First-principles data

r2SCAN molecular dynamics gives the recoil ejection of NH3 from the surface of clean TiN(100) surface after addition of 22.4 H/nm² (kick along the outward normal to the group NH3 as a whole, which has 1 N-Ti bond to the surface and whose N lies 0.64 Å below the highest atom, 0.71 nm² cell at 0 K, one trajectory after a recoil of 1.163 eV) (remark: may be off, as the trajectory didn't conserve energy well) a rise of the NH3 (at 14.8 fs) of 0.50 Å, a rise of the NH3 (at 34.3 fs) of 1.01 Å, a rise of the NH3 (at 59.8 fs) of 1.52 Å, a rise of the NH3 (at 88.3 fs) of 2.00 Å and a rise of the NH3 (at 119.8 fs) of 2.51 Å.